First-principles data

formula & case & theory & remark & Bader charge on the attacked Ge atom [e] & Bader charge of the leaving sulfur [e] & Bader charge on the attacking H atom of the molecule [e] & atoms-in-molecules (AIM) net charge of the transferred hydrogen [e] \\
\hline
amorphous phase of GeS2 & reaction Ge-S + H2 → Ge-H + H-S of one molecule with one Ge-S bond, at one 2.26 Å bond picked as typical, with the attacked Ge bonded to 4 S, and the leaving S to 2 Ge at an angle of 82° to the bond, in the product & r²SCAN+rVV10 & a learned potential made the glass & 1.38 & -0.34 & -0.27 & 0.01 \\